Computed values

Formula	Symmetry	System	Theory	Remark	Result	experiment
Cd2Ca	P63/mmc	sodium replacing calcium, on 1 of 12 sublattice sites	r2SCAN meta-GGA	-	DOS near EF (about ±0.4 eV) 0.427 states/eV per atom	-
Co12Y2P7	P-6	-	r2SCAN meta-GGA	-	DOS near EF (about ±0.4 eV) 0.426 states/eV per atom; spin polarization around the Fermi energy 12.04 %; max. atomic spin moment ms 1.445 μB	-
Sn2TaS3Se3	P3m1	neutral sulfur antisite on the selenium site (site 1 of 3), supercell size: 36 atoms	HSE06+D3(BJ)	-	DOS near EF (about ±0.4 eV) 0.192 states/eV per atom	-
AuNiTaTi	P4mm	copper replacing nickel, on 1 of 8 sublattice sites	HSE12s	-	DOS near EF (about ±0.4 eV) 0.380 states/eV per atom	-
MoTa2HfC4	I-4m2	neutral molybdenum vacancy, supercell size: 32 atoms	rMS-RPBEl	-	DOS near EF (about ±0.4 eV) 0.306 states/eV per atom	-
TiW2Si2C5	R3m	boron replacing carbon (site 3 of 5), on 1 of 20 sublattice sites	r2SCAN meta-GGA	-	DOS near EF (about ±0.4 eV) 0.353 states/eV per atom	-
TaNb2VC4	P4/mmm	hafnium replacing niobium, on 1 of 8 sublattice sites	r2SCAN meta-GGA	doubtful: the cells may differ in a second way, such as a distortion that only some of them made, so their differences needn't come from the stated change	DOS near EF (about ±0.4 eV) 0.423 states/eV per atom	-
La6As2P3S	P-1	-	SCAN+rVV10	-	DOS near EF (about ±0.4 eV) 0.203 states/eV per atom	-
AlMoNb2C2	P3m1	neutral molybdenum vacancy (3-fold site), supercell size: 48 atoms	DFT (PBEsol)	-	DOS near EF (about ±0.4 eV) 0.407 states/eV per atom	-
ZnAlMn2	P4/mmm	-	r2SCAN meta-GGA	-	DOS near EF (about ±0.4 eV) 0.545 states/eV per atom; spin polarization around the Fermi energy -41.33 %; max. atomic spin moment ms 3.245 μB; mixing enthalpy with respect to P4/mmm MnAl and P4/mmm MnZn 14.88 meV/atom	-
VMo3S4Te4	Imm2	neutral sulfur vacancy (next to 2 Mo and 1 V), supercell size: 24 atoms	r2SCAN+rVV10	-	DOS near EF (about ±0.4 eV) 0.234 states/eV per atom	-
ZnAgYLa	P4mm	strontium replacing yttrium, on 1 of 8 sublattice sites	GAM	-	DOS near EF (about ±0.4 eV) 1.078 states/eV per atom	-
Co3FeYB	P6/mmm	-	r2SCAN+rVV10	-	DOS near EF (about ±0.4 eV) 0.690 states/eV per atom; spin polarization around the Fermi energy -47.33 %; max. atomic spin moment ms 2.930 μB	ordered moment 1.9 μB (for Fe, 300 K, 2c site, neutron diffraction)
CrW2V5	I4/mmm	molybdenum replacing chromium, on 1 of 4 sublattice sites	HSE06 hybrid DFT	-	DOS near EF (about ±0.4 eV) 0.879 states/eV per atom	-
PtRhMo3W3	P-4m2	-	rMS-RPBEl	-	DOS near EF (about ±0.4 eV) 0.904 states/eV per atom	-
Ni2YCaAs2	P-3m1	neutral calcium vacancy, supercell size: 24 atoms	mTASK	-	DOS near EF (about ±0.4 eV) 0.602 states/eV per atom	-